DFT results

* amorphous SiO2 film surface with an areal OH density of 4.1/nm², dicarbonyl(cyclopentadienyl)(ethyl)ruthenium adsorbed, 1.45 nm² cell, gas at 10 Pa: transition-state theory on r2SCAN+rVV10 (remark: not checked against measurements; one patch of a glass that a learned potential made; the slab has a lower form) log10(equilibrium coverage) of the molecularly adsorbed species at 250 °C, as a fraction of sites and with reactions neglected -5.8